DFT results

[LDA] GaAlNP in #25, biaxially strained by +0.5% in the (010) plane (remark: doubtful): electronic DOS in a window of about ±0.2 eV centered on the Fermi energy = 0.038 states/eV per atom
[TPSS] TaWCN in #25: electronic DOS in a window of about ±0.2 eV centered on the Fermi energy = 0.080 states/eV per atom